First-principles data

| compound | symmetry | method | DOS at E_F with SOC [per eV per atom] |
|---|---|---|---|
| WPd2 | Immm | r2SCAN | 0.53 |
| TiPt3Ga | C2/c | r2SCAN | 0.39 |